Calculated properties

B2 NiHf [Pm-3m] by WC (remark: doubtful: it includes the strain energy of another functional's geometry) → energy relative to the P31m structure 0.750 meV/atom